Calculated properties

| compound | symmetry | system | theory | remark | result |
|---|---|---|---|---|---|
| HfNiGe | Pnma | - | SG4 | - | near-Fermi-level density of states (DOS, window half-width ≈ 0.4 eV) 0.400 states/eV per atom |
| Zr2Pt3Si4 | P21/c | neutral Si-on-Pt antisite (7-fold site), 36-atom cell, from the pure elements | DFT (PBEsol) | - | ΔE_f 1.91 eV |
| PdTeSe | P21/m | (010) surface, 11.7 Å film | DFT (r2SCAN) | - | calculated band-gap energy 0.00 eV |
| NbTi₄HfN₆ | P4mm, no. 99 | Pb on the Hf site, 1-in-4 replacement | r2SCAN+SOC | - | near-Fermi-level density of states (DOS, window half-width ≈ 0.4 eV) 0.352 states/eV per atom |
| AlAg₇ | Fm3̄m, no. 225 | Sn on the Al site, 1-in-4 replacement | AM05 | - | near-Fermi-level density of states (DOS, window half-width ≈ 0.4 eV) 0.250 states/eV per atom |
| Co₂La | P6/mmm, no. 191 | Lu on the La site, 1-in-8 replacement | optPBE-vdW | doubtful: it includes the strain energy of another functional's geometry | ΔE_sub -0.18 eV |
| Mg5VO6 | C2/m | - | LDA+U+SOC | - | max. atomic spin moment m_s 2.637 μB; magnitude of the largest atomic orbital magnetic moment 0.029 μB |
| Y2Ir3Ga | P63/mmc | (10-10) surface, 14.2 Å film | hybrid DFT (HSE06) | - | E_vac − E_F 3.38 eV |
| SnAu₃Sc₄ | R3̄m, no. 166 | Ge on the Sn site, 1-in-4 replacement | HSEsol | - | near-Fermi-level density of states (DOS, window half-width ≈ 0.4 eV) 0.429 states/eV per atom |
| NaLiSeO4 | I-4 | N substituting for O, 6.25% N | PBEsol+SOC | - | net spin magnetic moment per cell 1 μB; max. atomic spin moment m_s 0.550 μB; magnitude of the largest atomic orbital magnetic moment 0.002 μB |
| Cd₂Zn₂SSe₂Te | Amm2, no. 38 | - | PET-OMAD-S (machine-learned potential) | - | bulk elastic modulus 54 GPa |
| Co₃SrGe₂ | P6/mmm, no. 191 | Al on the Ge site, 1-in-12 replacement | hybrid DFT (HSE06) | - | near-Fermi-level density of states (DOS, window half-width ≈ 0.4 eV) 0.381 states/eV per atom |
| TaNbW4 | P-1 | - | PET-OMAD-S (machine-learned potential) | - | polycrystalline shear modulus in the Voigt-Reuss-Hill approximation 91.79 GPa; Young's modulus (Voigt–Reuss–Hill average) 245.1 GPa; maximum phonon frequency at Γ (simulation cell) 242.1 cm^-1; enthalpy of mixing ΔH_mix from the Cmcm end members TaW₂ and NbW₂ 1.077 meV per atom; VRH Poisson's ratio 0.335; aggregate compressional wave velocity V_P 4.642 km/s |
| SnAuPd₄ | C2/m, no. 12 | - | HISS | - | near-Fermi-level density of states (DOS, window half-width ≈ 0.2 eV) 0.266 states/eV per atom |
| MAX-phase AlTi₂N | - | Li on the Ti site, 1-in-16 replacement | DFT (r2SCAN) | - | ΔE_sub 1.86 eV |
| Zr3SSe3Te2 | P3m1 | - | r2SCAN+D3(BJ) | - | lattice parameter a 3.823 Å; unit-cell parameter c 19.05 Å |
| ordered Sr₀.₅Ca₀.₅O(110) | P4/mmm, no. 123 | film 22.3 angstroms in thickness | DFT (LDA) | - | valence band maximum below the vacuum level 3.49 eV |
| ordered Si₀.₅Sn₀.₅(110) | P4₃22, no. 95 | 8.5-Å-thick slab passivated with hydrogen | MS1 | - | E_vac − E_CBM 3.57 eV |
| SnRhIrLaP(100) | P4/nmm, no. 129 | film 4.1 angstroms in thickness | r2SCAN+SOC | - | near-Fermi-level density of states (DOS, window half-width ≈ 0.2 eV) 0.579 states/eV per atom |
| MgVO3 | Cmcm | Ni substituting for Mg, 1 in 6 | hybrid DFT (HSE06) | - | lattice parameter a 5.271 Å; unit-cell edge length b 10.02 Å; unit-cell parameter c 5.225 Å; doped-site bond distance d_avg, averaged over the 5 nearest neighbours 2.013 Å; relative change in volume per atom -0.141 % |
| ordered MoSe₁.₅Te₀.₅ | Pm, no. 6 | In on the Mo site (next to 2 Mo, 5 Se and 1 Te), 1-in-8 replacement | rVV10 | - | ΔE_sub 1.52 eV |
| TiPt2S2Se4 | P-3m1 | neutral Ti vacancy, 36-atom cell, from the pure elements | BEEF-vdW | doubtful: it relaxed to a cell whose proportions differ from the given one's by over 8% | ΔE_f 6.64 eV |
| Zn₇Au₄Ca₃ | P1̄, no. 2 | neutral Zn vacancy defect (next to 4 Au, 4 Ca and 3 Zn), 28 atoms per supercell, pure elements as reference | hybrid DFT (HSE06) | doubtful: it includes the strain energy of another functional's geometry | ΔE_f 0.63 eV |
| CuLaSrSe₃ | P2₁/m, no. 11 | - | SG4 | doubtful | orientationally averaged effective hole mass (harmonic average) 1.161 m_0 |
| Rh₃RuOs₂Ba₃P₆ | F222, no. 22 | - | BEEF-vdW | - | near-Fermi-level density of states (DOS, window half-width ≈ 0.4 eV) 0.392 states/eV per atom |
| CuTlF₃ | I4/mcm, no. 140 | - | DFT (PBEsol) | - | near-Fermi-level density of states (DOS, window half-width ≈ 0.4 eV) 0.292 states/eV per atom |
| In₃Sc₄N₇ | Immm, no. 71 | neutral Sc vacancy defect (site 2 of 2), 28-site supercell | DD-RSH-CAM | - | calculated largest gap near E_F 1.354 eV; calculated ε(lowest unoccupied) − ε(highest occupied) 0.000 eV; net spin magnetic moment per cell 3 μB; max. atomic spin moment m_s 0.541 μB |
| Al₄Cs₄AsTe₇ | P1, no. 1 | large pair separation | r2SCAN+D3(BJ)-ATM | - | net spin magnetic moment per cell 2 μB; max. atomic spin moment m_s 0.406 μB |
| Pb₂YSbO₆ | C2/m, no. 12 | Zr on the Y site, 1-in-4 replacement | r2SCAN+SOC | - | calculated largest gap near E_F 2.512 eV; calculated ε(lowest unoccupied) − ε(highest occupied) 0.000 eV |
| Al₄Ga₄ON₇ | R3m, no. 160 | intermediate pair | DFT (r2SCAN) | - | lattice parameter a 6.298 Å; unit-cell parameter c 30.86 Å; shortest O–O distance 4.380 Å |
| L12 MnNi3 | Pm-3m | - | PBEsol+DMFT | - | largest long-lived d-shell local moment in the paramagnetic state 3.337 μB; largest instantaneous d-electron local moment 3.541 μB |
| ZnWO₄ (zinc tungsten oxide) | P2/c, no. 13 | Ga on the W site, doped with 12.5% gallium | DFT (LDA) | - | net spin magnetic moment per cell 3 μB; max. atomic spin moment m_s 0.720 μB |